According to r2SCAN ΔSCF on r2SCAN+rVV10 geometries, a surface Ni atom (bonded to 6 Al and 4 Ni, and to Cl of the adsorbate; 0.1 Å below the adsorbate-free surface's top heavy atom) beside reacted SiMe2Cl2 (split into C2H6ClSi (on Al and Ni) and Cl (on Al and Ni)) on clean NiAl(110) surface (at a coverage of 1.08/nm²) (remark: its lab check passed, but had no case like this; other products may be lower) has an E$_{B}$(Ni 2p3/2) (E$_{F}$ = 0, calibrated to one experimental line) of 852.50 eV, a ΔE$_{B}$(Ni 2p3/2) relative to the substrate line of -0.37 eV, a Ni 2p3/2 initial-state shift vs. the substrate line of -0.29 eV and a final-state contribution to the Ni 2p3/2 core-level shift relative to the substrate peak of -0.08 eV.